Computed values

gas-phase dissociation Me-amd → CH3NC(CH3)NCH2 + H, parent molecule: the neutral radical of the N,N'-dimethylacetamidinato ligand
functional: B2GP-PLYP-D3(BJ)//ωB97X-D3(BJ)
remark: not checked against measurements
bond dissociation energy at 0 K: 1.59 eV

SiHCH2CHCH2_ad → SiCH2CHCH2_ad + H_ad on PtSi (011) (Si-terminated, axes b < a < c)
functional: RPBE//rev-vdW-DF2
activation energy from the adsorbed reactant: 0.63 eV

RuCp2 adsorbed on amorphous SiO2 with 2.1 OSiMe3 and 2.1 OH per nm², not dissociated, surface concentration 0.69E14 cm-2
functional: r²SCAN+rVV10
remark: not checked against measurements; distant slab atoms move, so it may depend on the cell's size; one small patch, and a learned potential made the glass; the surface is metastable, as it has a lower form
binding energy to the surface (negative if bound): -0.89 eV

Pca2₁ ZrO2 with 3.12% Gd on cation sites and 1.56% F on anion sites, 0 GPa, Zr31GdO63F quasirandom supercell, single configuration, single domain, 1-axis on the long axis, 3-axis on the polarization vector as defined from cubic fluorite
functional: DFT-HSE06
remark: not checked against measurements
piezoelectric tensor component d33: -1.6 pm/V
piezoelectric tensor component d31: -4.4 pm/V
piezoelectric tensor component d32: -2.5 pm/V
piezoelectric tensor component d15: -4.1 pm/V
piezoelectric tensor component d24: 7.3 pm/V
d33,f (clamped film, along c): -3.57 pm/V

m-hafnium(IV) oxide, As incorporated on the O sublattice, 3-fold Hf-coordinated O site, mean distance 2.08 Å, total magnetic moment 0 μB for q = +7 and 1 μB for q = +6
functional: HISS
remark: it has rearranged away from the named sites; one charge is never the lowest (negative U); an unsure charge correction; this method missed its lab check
(7+/6+) defect level above the top of the valence band: 2.79 eV
(7+/6+) defect level below the bottom of the conduction band: 3.79 eV

a free-standing (001) film of 6 cation layers cut from polar orthorhombic (Pca21) Hf0.5Zr0.5O2, polar axis c, Hf and Zr in alternate planes, at -1.5% biaxial strain, bare, faces named by its polarization as cut
functional: HSE06 on r²SCAN+rVV10 geometries
remark: not checked against measurements; the film left that phase as it relaxed, and what it became depends on the search; the k-mesh can miss a band edge
ionization energy at the positive polar face: 8.19 eV
IE of the P⁻ face: 8.19 eV
electron affinity of the positive polar surface: 2.88 eV
EA (negative polar face): 2.89 eV
calculated energy gap (counting any surface states): 5.3 eV

MnP-type NiSi (Pnma), Pd migration by the vacancy mechanism, path: the lowest for long-range travel, on Ni's site, paired with a vacancy of Ni
functional: DFT-PBEsol
remark: a rival form or path lies close; not checked against measurements
lowest principal value of the migration dipole tensor, P_saddle − ⟨P_ground⟩ with the ground state averaged over its orientations (positive when it dilates the lattice): 2.3 eV
middle eigenvalue of ΔP = P_saddle − ⟨P_ground state⟩, with ⟨ ⟩ the average over orientations (positive for lattice expansion): 5.8 eV
maximum eigenvalue of the elastic dipole difference P_saddle − ⟨P_gs⟩, with ⟨ ⟩ the average over orientations (positive = expansive): 8.4 eV

perovskite SrHfO3 with 1 Y for Hf and 1 interstitial H in 8 formula units, lowest arrangement found, stress-free, space group P1
functional: r²SCAN+rVV10
remark: not checked against measurements
largest O displacement magnitude u_max from ideal positions: 0.80 angstrom
average H–ligand bond length: 0.992 angstrom
d_min of H bonds: 0.992 angstrom
effective number of nearest neighbors around H: 1

the reaction Ru(tmm)* + O* → Ru* + CH2C(CH2)CH2O* on Ru(10-15), tmm: trimethylenemethane
functional: rev-vdW-DF2
remark: this method puts whole depositions too far uphill
Δ_rE for separately adsorbed species: 1.14 eV

elemental silicon-I, substitutional Ag atom, total magnetic moment 1 μB for q = 0 and 2 μB for q = -1
functional: HISS
remark: the spin is unsure; the carrier changes its orbital on the way; such barriers missed their lab check, and real ones can be far lower
electron capture barrier from Marcus theory (initial charge state 0): 0.43 eV

bare amorphous InGaZnO4, etch step CF3I(g) → CF3 (on 1 O) + I (on 2 Zn) (CF3I breaking its C-I bond), 1.16 nm² cell
functional: rev-vdW-DF2//r²SCAN+rVV10
remark: not checked against measurements; one patch of a glass that a learned potential made
E_act (adsorbed reactants → TS): 1.56 eV
barrier height relative to the separated reactants: 0.64 eV
reverse barrier height: 3.24 eV

hydroxylated ZrO2(-111) in the monoclinic phase, with 4.5 bridging OH/nm², reaction [C2H3O2]* + MoCl5 → Cl* + [C2H3O2]MoCl4* at a full inhibitor layer of acetic acid (bound by AcOH + OH* → C2H3O2* + H2O; 4.5 per nm²), simulation cell cross-section 1.33 nm²
functional: rev-vdW-DF2//r²SCAN+rVV10
remark: not checked against measurements; in the adsorbed product the ligand only bridges to the surface; other bonds change too
reaction energy to the adsorbed products, relative to the separated reactants: -0.69 eV

zinc-blende Ge0.5Si0.5, Ru incorporated on the Ge sublattice, ordered approximant, 1×10²⁶ neutral defects/m³
functional: PBEsol (partly with r²SCAN force constants) + T-matrix and Boltzmann transport
remark: the same calculation in r2SCAN missed its lab check; from a small supercell, whose images affect the defect strongly; the real, disordered material conducts heat much less well
κ_L reduction at 300 K: 37 %
increase in inverse thermal conductivity at 300 K: 5.4 m K/kW

P21/c HfO2 with 18.8% of the cations replaced by Er, charge-balanced by O vacancies at 4.69% site concentration, zero stress, one Hf26Er6O61 special quasirandom structure (SQS)
functional: DFT-HSE06
orientationally averaged static dielectric constant, clamped cell: 16.3
smallest eigenvalue of the static ε_r tensor at zero strain change: 14.6
intermediate principal static dielectric constant at constant strain: 16.7
maximum principal value of the clamped static dielectric tensor (constant strain): 17.6

TiHCl3* dissociation to TiCl3* + H* on the (110) face of the γ phase of TiAl, Al-terminated
functional: optB88-vdW//rev-vdW-DF2
remark: the same calculation in rev-vdW-DF2 missed its lab check
activation energy from the adsorbed reactant: 0.59 eV

TiO2 (anatase, 24 f.u.) with 2 of the Ti sites occupied by Al and 1 of the O sites vacant, most stable configuration found, cell and ions fully relaxed, P2/m symmetry, ideal anatase axes (a ≤ b), single-domain response at fixed strain, T = 0 K
functional: r²SCAN+rVV10 with PBEsol's Born charges and ε∞
remark: this method missed its lab check
b-axis large-signal dielectric constant κ for a ±1 MV/cm field swing: 52.1
field-induced polarization along b at 1 MV/cm: 4.52 μC cm⁻²
energy-storage density W at E = 1 MV/cm (E ∥ b): 2.25 J/cm³

reaction [Zn(H2O)6]²⁺ + C5H7O2⁻ ⇌ [Zn(C5H7O2)(H2O)4]⁺ + 2 H2O in aqueous solution, ligand, in any protonation state: acetylacetonate
functional: DLPNO-CCSD(T)/CBS//B3LYP-D4 plus ωB97M-V/SMD solvation with no outer waters
remark: the same calculation in ωB97M-V/SMD missed its lab check; the method's mean absolute error on like measurements is 9.5 log units
log10 of the complex formation constant at 25 °C: 14.4

MoSi2 (I4/mmm), free-standing 1.13 nm thick (110) film, 5 atomic layers, with 5.6 F atoms/nm² adsorbed in an ordered layer on the top face, 300 K, current along [1-10]
functional: RPBE on rescaled r²SCAN geometries
remark: not checked against measurements
G_ball/W (ΔE_F = -0.2 eV): 6.95 G₀/nm
G_ball/W (ΔE_F = -0.1 eV): 4.82 G₀/nm
G_ball/W (ΔE_F = +0.1 eV): 3.93 G₀/nm
G_ball/W (ΔE_F = +0.2 eV): 4.81 G₀/nm

H-terminated 4H-SiC(0001) (one H per surface Si), F atom (in CHF2; bonded to C; one of 2 alike) of reacted CF2 (turned into CHF2 (with H from the slab, on Si)), 1.02 nm⁻² coverage
functional: r²SCAN on r²SCAN+rVV10 geometries
remark: other products may be lower
initial-state Bader charge of F (no core hole): -0.67 e
Bader charge of F with the core hole (hole charge included): 0.05 e
screening electrons gained by the adsorbate with the core hole (Bader count, which overstates charge transfer): 0.19

an isolated pair of neutral H and Pb atoms, lowest electronic state found, head-on collision, by centre-of-mass energy
functional: scalar-relativistic Hartree-Fock
remark: not checked against measurements
minimum approach distance at an energy of 300 eV: 0.3874 angstrom
minimum approach distance at an energy of 1000 eV: 0.2305 angstrom
minimum approach distance at an energy of 3000 eV: 0.1341 angstrom

Al(CH3)2(ads) → Al(CH3)(ads) + CH3(ads) on Cu(111)
functional: harmonic transition-state theory on RPBE//rev-vdW-DF2
log10 k_fwd (s⁻¹) at 200 °C: 4.3
log10 k_fwd (s⁻¹) at 300 °C: 5.6
log10 k_fwd (s⁻¹) at 400 °C: 6.5
300 °C reverse rate constant per site at unit coverages, log10(k/s⁻¹): 10.4

pristine Mo(110), trimethylgallium adsorbed on a full inhibitor layer of butanethiol (bound by BuSH → C4H9S* + ½ H2; 5.9 per nm²), simulation cell cross-section 1.54 nm²
functional: r²SCAN+rVV10
remark: not checked against measurements
molecular ΔE_ads (negative for binding): -0.41 eV

(0001) surface of β-Si3N4 covered by 6.0 NH2 and 6.0 NH per nm², reaction N-H* + Si(OEt)4 → N-Si(OEt)3* + EtOH (first ligand exchange), periodic surface cell, 1.50 nm²
functional: transition-state theory on ωB97M-V//r²SCAN+rVV10
remark: r2SCAN+rVV10 missed its lab check on barriers; a higher saddle may lie on the way
log10 of the surface reaction rate constant in s⁻¹, starting from the adsorbed state, at 100 °C: -3.7
log10 of the surface reaction rate constant in s⁻¹, starting from the adsorbed state, at 200 °C: -0.3
log10 of the surface reaction rate constant in s⁻¹, starting from the adsorbed state, at 300 °C: 1.9
log10 of the surface reaction rate constant in s⁻¹, starting from the adsorbed state, at 400 °C: 3.5

the gas-phase reaction MoOF4 + Si(NH2)(OSiH3)3 → Mo(NHSi(OSiH3)3)(OH)F4, second reactant: a molecular model of an amino group on oxide; surface modeled: silicon oxynitride
functional: ωB97M-V//ωB97X-D3(BJ)
remark: not checked against measurements
reaction enthalpy ΔH_r (298 K): 53.2 kJ mol⁻¹
ΔG_rxn (100 °C, 1 bar): 129.0 kJ mol⁻¹
ΔG_rxn (200 °C, 1 bar): 149.9 kJ mol⁻¹
ΔG_rxn (300 °C, 1 bar): 170.7 kJ mol⁻¹
ΔG_rxn (400 °C, 1 bar): 191.4 kJ mol⁻¹

magnesium and vanadium co-doped AlN, hexagonal BN-like polymorph with planarity enforced, 16.7% and 8.33% of cation sites respectively, zero stress, one Al36Mg8V4N48 special quasirandom structure (SQS)
functional: DFT (LDA)
remark: not checked against measurements
E − E_wz: 96.5 meV per formula unit

InP (F-43m) with Te replacing 3.12% of the P atoms (6.1×10²⁰ cm⁻³), ordered doping with neutral centers, lattice parameters constrained to undoped r2SCAN+rVV10 values, excluding spin-orbit coupling
functional: LAK on r²SCAN geometries
remark: the same calculation in HSE06 missed its lab check
calculated energy gap change of the dopant-free host with an equal number of excess electrons in a homogeneous neutralizing background: -0.005 eV

polar orthorhombic (Pca21) Hf0.5Zr0.5O2 with Ge on 6.25% of the cation sites, stress-free, one quasi-random Hf15Zr15Ge2O64 cell, single domain, axis 1 the long one and 3 along the polarization as counted from fluorite
functional: DFT (LDA)
remark: not checked against measurements
stiffness coefficient C44: 84 GPa
stiffness coefficient C55: 80 GPa
stiffness coefficient C66: 120 GPa

gas-phase dissociation GaMeI⁺ → GaMe + I⁺
functional: ωB97M-V//ωB97X-D3(BJ)
remark: not checked against measurements
dissociation energy at 0 K: 5.21 eV

gaseous CH3C(O)CHCCH2, 10 Pa in 100 Pa of N2
functional: unimolecular rate theory on ωB97M(2)//PBE0-D3(BJ)
remark: the same calculation in ωB97M-V missed its lab check on main-group rates; faster routes may be missing
log k upper limit (base 10, k in s⁻¹) for total one-step unimolecular decomposition at 100 °C: -25.1
log k upper limit (base 10, k in s⁻¹) for total one-step unimolecular decomposition at 200 °C: -15.6
log k upper limit (base 10, k in s⁻¹) for total one-step unimolecular decomposition at 300 °C: -9.5
log k upper limit (base 10, k in s⁻¹) for total one-step unimolecular decomposition at 400 °C: -5.1
T at which k_uni,max = 0.01 s⁻¹ (upper bound, all one-step unimolecular decomposition channels): 500 °C

amorphous Al2O3 surface at a coverage of 7.2 OH per nm², C atom (bonded to H, 2 C and Ru; one of 5 alike) of intact adsorbed RuCpEt(CO)2, 0.90 nm⁻² coverage
functional: HSE06 ΔSCF on r²SCAN+rVV10 geometries
remark: its lab check passed, but had no case like this; one small patch, and a learned potential made the glass; the surface is metastable, as it has a lower form
carbon 1s ionisation energy referred to the adsorbate-free surface's vacuum level after calibration against a single measured line: 290.37 eV

amorphous Ga-Zn oxide (Ga:Zn = 2:1), O vacancy (charge +1; the missing O was bonded to 2 Ga and 1 Zn; nearest metals Zn at 1.6 Å, Ga at 1.7 Å, Ga at 3.1 Å, Ga at 3.3 Å and Ga at 3.3 Å)
functional: HSE06 on r²SCAN geometries
remark: not checked against measurements; a learned potential made the glass; this form is never the stable one in HSE06
standard deviation of the full EPR spectrum due to In, Ga and H hyperfine splittings: 55.7 mT
standard deviation of the complete electron paramagnetic resonance line shape from hyperfine coupling to all indium, gallium and hydrogen nuclei but the single largest contributor: 5.2 mT
normalized participation ratio of the spin density (~170-atom cell): 0.037